First-principles data

Compound; Space group; Case; Theory; Remark; Result
ThRu2Be2; Fddd; -; r2SCAN; -; "density 9.57 g cm⁻³; E_compound − E_competing phases 175 meV/atom; cohesive energy 5.52 eV per atom; density of states at the Fermi level 0.58 per eV per atom"
Ag2AlBO4; I-4; -; r2SCAN; -; mean atomic volume 10.9 Å³ per atom
pyrite-type SnN2; -; -; r2SCAN; -; net magnetic moment μ 0.00 μB per atom
Hg3AlAsSF4; P3m1; -; G0W0 with spin-orbit coupling; -; theoretical band-gap energy 1.87 eV
Tl5Cu4Sc10S20; P2/m; (001)-oriented surface; r2SCAN+rVV10; -; work function 4.98 eV
Sr3Y8CuF32; Cm; -; r2SCAN0; the magnetic order is undecided; "largest atomic magnetic moment 0.84 μ_B; volume magnetization μ_0M 0.02 T"
Ag4MoO5; I-4; -; r2SCAN+U; -; "density 6.04 g cm⁻³; E_compound − E_competing phases 33 meV/atom"
YFe2O5; P-1; -; r2SCAN+U; -; "density 5.00 g cm⁻³; E_compound − E_competing phases 105 meV/atom"